Calculated properties

* TaTi3Si4 (Pmmm), Sn substituting for Ta, 1 in 4: PBEsol density of states within about 0.4 eV of the Fermi energy 0.576 states/eV per atom